DFT results

We ran r²SCAN+rVV10 shifted to the HSE06 gap on C36H30N4 (space group P-1) and found that its direct absorption coefficient at 589 nm is 29 per μm. We ran r2SCAN on Nb1 Pt1 Ta6 (space group Amm2) and found that its asymmetry parameter of the electric field gradient at Nb is 0.49, its electric field gradient V_zz at Pt is -4.34 ×10²¹ V/m² and its asymmetry parameter of the electric field gradient at Pt is 0.85. We ran r2SCAN on PuCm6O12 (space group R-3) and found that its E_form (SOC) is -3.439 eV/atom and its N(E_F) including spin-orbit coupling is 0.42 per eV per atom. When amorphous Mg57W30Ta13 is calculated with r2SCAN (remark: a learned potential made the glass), the elastic modulus is 67.463 GPa. We ran r2SCAN on a-AlO0.33N0.78 on top of 3C-SiC (remark: a learned potential made the glass; this method failed its lab check) and found that its density of the dielectric is 3.034 g/cm^3 and its optical dielectric constant of the insulator is 3.930. We ran r²SCAN with HSE06 band edges on a vanadium-on-As antisite in Ag2 As1 O6 V1 (space group P-1) (under the most favorable growth conditions for the defect) (remark: further charges may be stable) and found that its ΔH_f (E_F = E_VBM + E_g/2) is 0.23 eV. We ran r²SCAN + SOC on p-type carriers in As2 Ge3 Te6 (space group R-3m) (remark: The undoped crystal's own electrons and holes change the coefficient by 10 μV/K or more up to 10¹⁸ per cm³ at 300 K, up to 10¹⁹ at 600 K and up to 10²⁰ at 900 K, and the second set's often at heavier doping and lower temperature too. Those values hang on the gap, and on giving electrons and holes the same relaxation time. r2SCAN usually makes a gap too narrow) and found that its maximum power factor divided by relaxation time at 300 K with a Seebeck coefficient magnitude of at least 100 μV/K is 29 ×10¹⁰ W/(m K² s). We ran r2SCAN on N2 O3 Zr3 (space group Cmc21) and found that its polaron mass for electrons is 2.9 m_0 and its polaron effective mass m_p* (holes) is 5.4 m_0.